Formula	Case	Functional	Remark	Binding energy against the free atom (positive if bound) [eV]
single niobium adatom on a bare GaAs(110) surface	unreacted with the surface	rev-vdW-DF2	the same calculation in r2SCAN+rVV10 missed its lab check; the program warned about an electronic state	4.95
a single Re adatom on W(110), with half a layer of O in threefold hollows (2×1)	including any reaction with the surface	r2SCAN+rVV10	this method missed its lab check; it reacts with the surface, and a lower structure may well be missing	4.75
isolated Pd atom on Mo(110) with a (2×1) O superstructure (1/2 ML, triply coordinated hollow sites)	including any reaction with the surface	r2SCAN+rVV10	this method missed its lab check; it reacts with the surface, and a lower structure may well be missing	3.95
isolated Sn adatom on monolayer-CH₃-covered Si(111), one CH₃ bonded to each top Si atom	unreacted with the surface	DFT-PBEsol	the same calculation in r2SCAN+rVV10 missed its lab check; the program warned about an electronic state	0.36
single Zn atom adsorbed on monolayer 1T-HfS₂	unreacted with the surface	HSE06+D3(BJ)//r2SCAN+rVV10	the same calculation in r2SCAN+rVV10 missed its lab check	0.38
single Fe adatom on monolayer MoTe₂	unreacted with the surface	rev-vdW-DF2	the same calculation in r2SCAN+rVV10 missed its lab check; an atom lies within the surface	3.71
a single Mn adatom on bare C54-TiSi2(001)	unreacted with the surface	DFT-PBEsol	the same calculation in r2SCAN+rVV10 missed its lab check; rests on an intact structure that is metastable against reacting with the surface; the thin slab distorts; the surface is metastable, as it has a lower form	3.08
single Ta adatom on β-Si3N4(10-10) with 4.5 NH2 and 4.5 NH per nm²	unreacted with the surface	r2SCAN+rVV10	this method missed its lab check	1.91
lone In adatom on bare wurtzite ZnO(101̄0)	unreacted with the surface	rev-vdW-DF2	the same calculation in r2SCAN+rVV10 missed its lab check	2.42
a single Au adatom on hydroxylated monoclinic HfO2(-111), with 2.3 terminal OH and 2.3 bridging OH per nm²	unreacted with the surface	r2SCAN+rVV10	this method missed its lab check	1.28
lone Pd ad-atom on Rh(111)	unreacted with the surface	r2SCAN+rVV10	this method missed its lab check; the slab's magnetism may be an artefact	3.71
single Al atom adsorbed on monolayer 1T-SnS₂	unreacted with the surface	r2SCAN+rVV10	this method missed its lab check; the intact adatom is only metastable	2.43
isolated In adatom on NH-terminated TiN(111) (1 ML NH on the sites of the next N layer)	unreacted with the surface	r2SCAN+rVV10	this method missed its lab check; an idealized termination	2.01